DFT results

When Pb2Cu2Nb3 [I4/mmm, #139] is calculated with r2SCAN, the mean atomic volume is 20.0 Å³/atom.
When Al2Be2MgN4 [P-3m1, #164] is calculated with HSE06, the calculated Eg^dir is 4.08 eV.